Crystal; Symmetry; Case; Method; Result; measured
hexagonal YGaO3; P63cm, no. 185; Ti atom occupying an Y lattice site (site 1 of 2), 1 in 6; r2SCAN; "a 5.981 Å; lattice parameter c 11.57 Å; mean dopant–neighbour distance over the 7 closest atoms 2.155 Å; per-atom volume change ΔV/V_0 -2.759 %"; -
Fe3Al; I4/mmm; -; PBEsol; "a 3.990 Å; lattice parameter c 11.39 Å; crystal density 7.124 g/cm3; mean NN distance 2.446 Å; min. internuclear distance 2.441 Å"; Fe3Al (Fm-3m): density = 6.7 g/cm³
zinc selenide (ZnSe); R3m, no. 160; -; HSE06; "a 4.028 Å; lattice parameter c 29.69 Å; crystal density 5.172 g/cm3; mean NN distance 2.468 Å; min. internuclear distance 2.467 Å"; ZnSe (F-43m): density = 5.27 g/cm³ (Irtran 4)
strontium arsenide (Sr2As); I4/mmm, no. 139; -; r2SCAN; "a 4.819 Å; lattice parameter c 16.90 Å; crystal density 4.232 g/cm3; mean NN distance 3.189 Å; min. internuclear distance 3.133 Å"; -